Computed values

Compound & System & Theory & Remark & Largest depth attained by Ne along the inward normal from the uppermost host atom (negative above it) [angstrom] & Distance of closest approach between the projectile and any Br atom [angstrom] & Distance of closest approach between the projectile and any Si atom [angstrom] & max. recoil energy (target Si atoms) [eV] & max. recoil energy (target Br atoms) [eV] \\
\hline
Si(100)-(2×1) surface with all dimers doubly occupied by Br (one per dimer atom) & one impact of a neutral 25 eV Ne atom, incident along the normal, aimed at a point 0.1 Å from the highest Si atom, on a line that passes 0.77 Å from Br 2.1 Å above the top and 0.10 Å from Si at the top, slab at 0 K & r²SCAN molecular dynamics & one trajectory, not a mean & -2.81 & 1.40 & 2.93 & 0.72 & 8.43 \\